| Crystal | Symmetry | Case | Method | Remark | Result | lab value |
|---|---|---|---|---|---|---|
| hexagonal Mn3Ge | P6_3/mmc | - | SevenNet-0 (machine-learned potential) | - | formation enthalpy -0.08 eV atom⁻¹ | - |
| CsNaSb | I4/mmm | (100) surface, 5.5 Å film | r²SCAN | - | E_surf 0.26 J/m² | - |
| In3Se2S | P3m1 | neutral indium-on-selenium antisite defect (site 4 of 4), supercell size: 48 atoms, reference: pure elements | r²SCAN+D3(BJ)-ATM | doubtful | formation enthalpy 3.07 eV | - |
| CdZn2Se3 | Cc | (010)-oriented surface, 18.4 Å thick film | HSE | - | theoretical band gap 2.26 eV | - |
| TiTaSn4 | I4/mcm | neutral vacant tantalum site, periodic cell with 24 atoms | r²SCAN | - | mean radial displacement of the defect's first coordination shell (positive outward) -0.048 angstrom; maximum displacement of a host atom from its unrelaxed position 0.128 angstrom | - |
| SnBr2 | P-3m1 | isolated sheet, 1L | HSEsol | - | theoretical direct band gap 3.382 eV | bulk SnBr2 (Pnma): band gap 3.4 eV |
| Y4Ag | I4/m | neutral vacant silver site, periodic cell with 25 atoms | HSE | - | mean density of states in a window of roughly ±0.4 eV centred on EF 1.063 states/eV per atom | - |
| RuPtP | F-43m | (110)-oriented surface, 7.8 Å thick film | GGA-PBEsol | - | vacuum work function 4.90 eV | - |
| TiN | - | substitutional lanthanum impurity at the titanium site, 1 out of 27 | HSE | - | substitutional energy 4.71 eV | - |
| Ba2Pt3Ga | Pmm2 | neutral vacant platinum site (next to 3 Pt), supercell size: 24 atoms, reference: pure elements | r²SCAN+SOC | doubtful: it includes the strain energy of another functional's geometry | formation enthalpy 0.90 eV | - |
| LiAlMo2O8 | P-1 | V substituting for Mo (site 1 of 2), 1 in 8 | SCAN+rVV10 | doubtful: it includes the strain energy of another functional's geometry | substitutional energy 0.88 eV | - |
| rutile SnO2 | P4_2/mnm | (101)-oriented surface, 5.3 Å thick film | LDA | - | electron affinity χ 6.61 eV | SnO2 (P42/mnm): electron affinity 4.45 eV |
| Rb2HOBr | P21/m | (100) surface, 13.1 Å film | PBEsol+D3(BJ) | doubtful: it includes the strain energy of another functional's geometry | E_surf 0.30 J/m² | - |
| ZnN6 | C2 | Au substituting for Zn, 12.5% Au | r²SCAN | doubtful: the cell isn't fully relaxed | total magnetic moment per cell 1 μB; maximum site-projected spin moment 0.380 μB | - |
| Pd5Sn | Cmmm | neutral vacant palladium site (site 3 of 3), supercell of 36 atoms, under palladium-rich conditions | vdW-DF-cx | doubtful: it includes the strain energy of another functional's geometry | formation enthalpy 1.49 eV | - |
| TiNiAl2 | P4/mmm | (110)-oriented surface, 4.0 Å thick film | MS1 | - | vacuum work function 4.26 eV | - |